Simulation summary

According to r²SCAN+rVV10, Zr$_5$Te$_6$ (P6$_3$/mmc) (remark: the magnetic order is undecided) has a net magnetic moment μ of 0.13 μ_B/atom. At the r²SCAN level, Pd$_7$Te$_3$ (C2/m) shows a volumetric mass density of 10.45 g cm⁻³, an energy relative to competing phases of 102 meV per atom, a cohesive energy E$_c$ of 3.77 eV per atom and a total DOS at the Fermi energy of 0.58 per eV per atom. At the r²SCAN level, interstitial H in Ti2Ge3Si (C2) shows a change in total magnetic moment of the cell on adding one H atom of 0.00 μ_B. According to r²SCAN, CaZn$_2$Sc$_{11}$S$_{10}$ (P4/nmm) has an atomic volume of 18.5 Å³/atom.